Calculated properties

Compound & Space group & System & Functional & Remark & Result \\
\hline
amorphous InGaZnO4 quenched at 270 K/ps & - & O atom (bonded to 2 In and 2 Ga; 3.47 Å from the defect) at interstitial H (charge -1; as a hydroxyl; nearest metals Ga at 2.4 Å, In at 2.6 Å, In at 2.6 Å, Zn at 3.0 Å and Ga at 3.2 Å) & r²SCAN & such values missed their lab check; a learned potential made the glass; it may ionize in a larger cell; metals trap two of the electrons, and in HSE06 such forms are almost never as stable as charge +1; includes a lasting rearrangement of the glass; the sign means little, as η is near 1 & ¹⁷O C_Q -2.75 MHz; ηQ 1 \\
atomic aluminum adsorbed as a layer on Mo(321) & - & 1.11 nm² cell & rev-vdW-DF2 & - & Φ at 16.2 adsorbates per nm² 4.65 eV; mean Bader charge per adsorbate at 16.2 per nm² 0.23 e \\
alpha-quartz SiO2 & P3221 & Mg on Si's site next to interstitial H, charge 0, spin 1/2, about C1 symmetry, nucleus: O with 2 Si at 1.61 Å, 2.62 Å from the atom with the most spin & HSE06 & - & p-orbital spin population in the atom's PAW sphere 0.012 electrons \\
gaseous SbMe⁻ & - & doublet, anion of: methylantimony & ωB97X-D3(BJ) & - & Sb Hirshfeld charge -0.71 e; total Hirshfeld charge of the methyl group -0.29 e; Hirshfeld spin on Sb 0.94; Hirshfeld spin population ρs(CH₃) 0.06 \\
Cu adatom on a freestanding 2H-WSe2 monolayer & - & - & dielectric-dependent range-separated hybrid r2SCAN & - & thermodynamically stable charge state with the Fermi level at mid-gap 1 e; maximum stable charge state 1 e; lower end of the range of stable charges -1 e \\
GaAs & F-43m & interstitial Zn at the As core of the 90° Shockley partial, Burgers vector 1/6⟨112⟩, line along ⟨110⟩, glide plane (111), core structure: glide set, with the double-period reconstruction, one defect per 16.0 Å of line & HSE06 on r2SCAN geometries & the same calculation in r2SCAN missed its lab check in Si; the core shifts or is rebuilt, so it depends on the defects' spacing; includes the potential of a charged line, which depends on the cell & binding energy to the dislocation (positive = attractive) for a mid-gap Fermi level, charge state -2 at the core and +2 in the bulk 2.02 eV \\
clean Co(0001) surface & - & surface Co atom (bonded to 9 Co, and to 2 C of the adsorbate; 0.1 Å above the adsorbate-free surface's top heavy atom; one of 2 alike) beside reacted MgCp2 (split into C5H5Mg (on Co) and C5H5 (on Co)), coverage 1.19 per nm² & PBEsol ΔSCF on r2SCAN+rVV10 geometries & its lab check passed, but had no case like this; its calibration, in a metal, may not carry over; other products may be lower; about the mean of a spin-split line & Co 2p3/2 core-electron binding energy (CEBE) from EF on a scale anchored to one measured line 778.20 eV \\
interstitial H in amorphous In-Ga-Zn oxide (In:Ga:Zn = 2:3:1) & - & mean over sites & HISS + transition-state theory with r2SCAN prefactors & a learned potential made the glass; not checked against measurements; only 13 of 32 sites gave a value; in r2SCAN it would probably ionise first at some sites; a larger cell would probably lower r2SCAN's barrier at some sites & log10 of the rate in Hz at 100 °C for the lowest-barrier hop that takes H off a metal and into a hydroxyl, charge -1 -3.4; log10 of the rate in Hz at 250 °C for the lowest-barrier hop that takes H off a metal and into a hydroxyl, charge -1 1.4; log10 of the rate in Hz at 400 °C for the lowest-barrier hop that takes H off a metal and into a hydroxyl, charge -1 4.0 \\
[TiO(C2H4NO2)(OH)2(H2O)]− in water & - & distorted octahedral, singlet, ligand bound by 1 amine N and 1 carboxyl O; ligand, in any protonation state: glycinate & B3LYP-D4/C-PCM with no outer waters & - & highest normal-mode frequency (harmonic) 3848 cm^-1 \\
gaseous WF4(NH2) & - & name: amidotetrafluorotungsten & ωB97M-V//ωB97X-D3(BJ) & - & W 5d character of the excess-electron orbital in the relaxed anion 72 %; F 2p character of the excess-electron orbital in the relaxed anion 22 %; excess-electron MO fraction outside the free atoms' occupied AO shells (optimized anion) 6 %; excess-electron orbital RMS radius (optimised anion) 1.3 Å \\
amorphous 2:1:2 indium-gallium-zinc oxide & - & O atom (bonded to 2 In, 1 Ga and 1 Zn; 3.84 Å from the defect) at an O vacancy (charge 0; the missing O was bonded to 1 In and 2 Ga; nearest metals Ga at 1.2 Å, In at 1.9 Å, Ga at 2.1 Å, Ga at 3.3 Å and Zn at 3.4 Å) & HSE06 on r2SCAN geometries & such values missed their lab check; a learned potential made the glass; it may ionize in a larger cell & ¹⁷O C_Q 3.36 MHz \\
elementary step *SiH3OC(CH3)(CHC(CH3)(O)) → *acac + *SiH3 over IrSi(011) (Si-terminated, cell with b < a < c) & - & acac: acetylacetonate & rev-vdW-DF2 & not checked against measurements; a lower, chelated state may have been missed & ΔEr (each adsorbed species calculated separately) -1.30 eV \\
Al segregated at the Σ3 (111)[1-10] symmetric tilt grain boundary in fcc Ir & - & substituting for Ir 2.2 Å from the boundary plane, one solute atom per 0.77 nm² & r²SCAN & this method missed its lab check & segregation energy ΔE_seg from a bulk Ir substitutional site (negative if bound) -0.14 eV \\
clean (0001) surface of cobalt in comparison with amorphous SiO2 bearing 4.1 OH per square nanometer & - & initial uptake of tricarbonyl(trimethylenemethane)ruthenium after the inhibitor acetylacetone (enol) (100 Pa; a layer with a one-molecule gap in each cell wherever it stays), precursor at 10 Pa & transition-state theory on rev-vdW-DF2//r2SCAN+rVV10 (no better than guessing on published processes) & this method missed its lab check on sticking probabilities; first steps on ideal surfaces, not a film's selectivity; one patch of a glass that a learned potential made; the reference surface relaxed to a lower form; the slab has a lower form; this approach missed its lab check on selectivity; uptake on Co(0001) may be too high & log10 of the Co(0001)/SiO2 uptake rate ratio at 150 °C 8.7 \\
molybdenite (MoS2) & P63/mmc & Te_S & r2SCAN+rVV10 with HSE06 band edges & - & only stable charge state 0.00 e \\
Al & Fm-3m & decohesion at a (111) layer of bismuth atoms substituting for aluminum, 3.63 Bi per nm² or 1 per 4 primitive cells of the plane, neutral cell, cut between atomic planes 2.30 Å apart & PBEsol on rescaled r2SCAN geometries & the same calculation in r2SCAN missed its lab check; the guests' form in the crystal is probably only metastable & change in relaxed cleavage energy per bismuth atom (energy of segregation from the crystal to the cleaved surface, negative means embrittlement) -1.83 eV; relative change in relaxed cleavage energy compared with the pristine crystal -53.6 % \\
pair of neutral Cd and Te atoms in vacuum & - & lowest electronic state found, positive if the Te end is positive & scalar-relativistic r2SCAN & - & electric dipole moment μ(r = 1.4 Å) -1.42 D; electric dipole moment μ(r = 1.5 Å) -1.90 D; electric dipole moment μ(r = 1.6 Å) -2.32 D; electric dipole moment μ(r = 1.8 Å) -3.09 D; electric dipole moment μ(r = 2 Å) -3.77 D; electric dipole moment μ(r = 2.2 Å) -4.36 D \\
*CCHO → *CCO + *H over Ru(10-11) & - & - & optB88-vdW//rev-vdW-DF2 & not checked against measurements & ΔEr (each adsorbed species calculated separately) -0.33 eV \\
4H-SiC(0001), with one H on each top Si atom, after replacing 12.2 H per nm² by F & - & removal of one surface atom as CF4(g), 0.98 nm² cell & HSE06//r2SCAN+rVV10 & not checked against measurements; a rebuilt layer, which a real surface needn't reach; an upper bound; on the hexagonally stacked one of this polytype's two terraces & lowest-energy removal cost among the sites examined, any ligands taken off the surface 14.40 eV \\
amorphous 10:1:1 indium-gallium-zinc oxide & - & O atom (bonded to 2 In and 1 Ga; 2.83 Å from the defect) at an O vacancy holding one H (charge +1; as H on metal; the missing O was bonded to 2 In and 1 Ga; nearest metals Ga at 2.0 Å, In at 2.4 Å, In at 2.7 Å, In at 3.1 Å and In at 3.3 Å) & r²SCAN & not checked against measurements; a learned potential made the glass; without the cell's charged background, about 0.2 eV higher per unit of positive charge; with the core hole its sign may differ & initial-state O 1s core-level binding energy shift relative to the O average in the defect-free film -0.08 eV; defect-induced initial-state shift in the O 1s binding energy of the same atom 0.03 eV \\
capture of a free electron by vapor-phase Bi(SH)3 with dissociation to Bi(SH)2⁻ + SH & - & - & r2SCAN-D4//ωB97X-D3(BJ) & not checked against measurements & 0 K thermochemical limit for the reaction 0.40 eV \\
CO⁺ + Mo(CO)2(PF3) + 2e⁻ fragmentation channel of gas-phase Mo(CO)3(PF3) under electron impact & - & - & ωB97M-V//ωB97X-D3(BJ) & not checked against measurements & 0 K thermochemical limit for the reaction 15.67 eV \\
F on O's site in amorphous In-Ga-Zn oxide (In:Ga:Zn = 1:2:1) & - & mean over 4 sites with 1 Ga + 1 Zn around the defect's anion, Fermi level at the conduction band minimum, against ½F2 and ½O2 & HSE06 & a learned potential made the glass; not checked against measurements; some of its traps are shallow in r2SCAN, and may ionise in a larger cell & E_f (q = -1) 0.44 eV \\
clean Pt(111) surface & - & reaction Hf(NMe2)4 → C8H23HfN4* + H* (by C-H scission; Hf(NMe2)4 = tetrakis(dimethylamido)hafnium) at a full inhibitor layer of 3-hexyne (bound by hexyne → C6H9* + ½ H2; 3.0 per nm²), 1.67 nm² cell, gas at 10 Pa & transition-state theory on r2SCAN+rVV10 & not checked against measurements; a product has no bond to the surface, and might desorb; assumes that the H is carried off; with estimated vibrations & log₁₀ of the net reaction rate per surface site (s⁻¹) at 150 °C, side reactions ignored -12.8; log₁₀ of the net reaction rate per surface site (s⁻¹) at 250 °C, side reactions ignored -11.5; log₁₀ of the net reaction rate per surface site (s⁻¹) at 350 °C, side reactions ignored -10.6 \\
reaction Ta(Cp)* → Ta(cyclo[CCHCHCHCH])* + H* on Al-terminated Al3Ta(110) & - & - & optB88-vdW//rev-vdW-DF2 & the same calculation in rev-vdW-DF2 missed its lab check & activation energy (Ea) relative to the adsorbed reactant state 1.80 eV \\
first transition state in the aqueous cleavage of the Si-O bond of Si(CH3)(OH)2-OSiH3 (a cluster model of a low-k organosilicate) by water (helped by ethylenediamine) & - & 3 further explicit waters, etchant at 1 mol/L, associative path; at this point: Si-O forms and 2 H transfers & ωB97M-V/SMD//B3LYP-D4 & - & Si–O(leaving group) Wiberg bond index 0.59; IAO partial charge of the central Si 1.76 e; IAO charge q(O) of the leaving atom -1.03 e; WBI of the forming Si–O bond 0.34 \\
elementary step Al(C2H5)2I* → Al(C2H5)2* + I* at the Al/Sc-terminated (111) surface of Al3Sc & - & - & harmonic transition-state theory on r2SCAN+rVV10//rev-vdW-DF2 & the same calculation in rev-vdW-DF2 missed its lab check on barriers; no saddle, as the path falls straight to the products & log₁₀(k_−1/s⁻¹), reverse step, per site with θ = 1 for each reacting adsorbate, T = 300 °C 10.9; log10 of the reaction probability per incident gas molecule at 300 °C 0.0 \\
β-N4Si3 & - & O_N–P_Si pair, charge 0, on the N site with 3 Si at 1.73 Å, atom: Si with 1 O at 1.64 Å and 3 N at 1.73 Å, 1.6 Å from the defect & HSE06 ΔSCF on r2SCAN geometries & such values missed their lab check; the frozen core may make Si's shifts 10 to 20% too large & ΔEB(Si 2p) relative to the perfect crystal 0.26 eV \\
the aqueous reaction H2O + GeF3(SnH3) → GeF3(OH) + SnH4 & - & undissociated molecules at 1 mol/L in pure water, no explicit solvent & r2SCAN-D4/SMD//B3LYP-D4 & checked against only a few measurements & reaction free energy at 25 °C 43.6 kJ/mol \\
indium gallium oxide (amorphous, 3 In per 1 Ga) & - & In atom (neighbours O at 2.05, 2.11, 2.12, 2.20, 2.23 and 2.27 Å; nearest metal Ga at 2.85 Å; 2.73 Å from the defect) at interstitial H (charge +1; as a hydroxyl; nearest metals In at 2.5 Å, In at 2.7 Å, In at 2.7 Å, In at 2.9 Å and In at 3.0 Å) & LAK on r2SCAN geometries & such values missed their lab check, which had only other elements; a learned potential made the glass; includes a lasting rearrangement of the glass & ¹¹⁵In NMR quadrupolar coupling parameter C_Q -241 MHz; ηQ 0.69 \\
amorphous 5:1:6 indium-gallium-zinc oxide & - & Zn atom (bonded to 5 O; 3.97 Å from the defect) at an O vacancy holding two H (charge 0; as two H on metals; the missing O was bonded to 1 In and 3 Zn; nearest metals Zn at 1.9 Å, Zn at 1.9 Å, In at 2.1 Å, Zn at 2.2 Å and In at 3.6 Å) & r²SCAN & such values missed their lab check; a learned potential made the glass & ⁶⁷Zn NQCC (C_Q) 21.2 MHz; ηQ 0.89 \\
amorphous Al2O3 with 7.2 OH per 100 Å² of surface & - & reaction O-H* + Ru(EtCp)(NC4H4) → O-Ru(EtCp)* + pyrrole (Ru(EtCp)(NC4H4) = (ethylcyclopentadienyl)(pyrrolyl)ruthenium), 1.11 nm² cell & HSE06-D3(BJ)//r2SCAN+rVV10 & not checked against measurements; one patch of a glass that a learned potential made; the slab has a lower form & reaction energy before product desorption, relative to the separated reactants -0.41 eV; reaction energy from the separated reactants to the separated products -0.33 eV; product desorption energy 0.08 eV \\